Calculated properties

We ran r2SCAN meta-GGA on Ni$_{5}$Pd (Cmmm) and found that its site moments (Pd) is 0.27 μB.